* SnNiCaGe$_{2}$ (I4mm): PBEsol+DMFT largest lasting magnetic moment of any d shell in the paramagnetic regime 0.045 Bohr magnetons, maximum instantaneous local moment of a d shell 0.959 Bohr magnetons, quasiparticle mass renormalization 1.068
* Pd$_{2}$YSiP (I4mm): r2SCAN meta-GGA density ρ 7.181 g/cm^3, mean nearest-neighbor separation 2.483 Å, lattice parameter along the a axis 4.092 Å, unit-cell edge length c 9.963 Å, mean interatomic distance between yttrium and its 16 nearest neighbouring atoms 3.163 Å
* NbMoAs2 (Pc), 2 + 2 superlattice: mBEEF (remark: doubtful: it includes the strain energy of another functional's geometry) E$_{f}$ -0.48 eV/atom
* Zr2MnZn (P4/mmm): DFT-LDA spectral reflectance at 589 nm 56.46 %, n at 589 nm 3.875, extinction coefficient k at 589 nm 3.440, n at 193 nm 1.066, extinction coefficient k at 193 nm 2.298